Calculated properties

C2 N4 Ti5 V1 (Cm, no. 8), Hf_Ti center (site 4 of 5), 1 of 15 replaced by r²SCAN+SOC -> DOS within ~0.4 eV of EF 0.364 states/eV per atom